With PET-OMat-S+D3(BJ) (machine-learned potential), we obtain for LiVRhTl [F-43m] a cell volume per atom of 14.7 A^3/atom.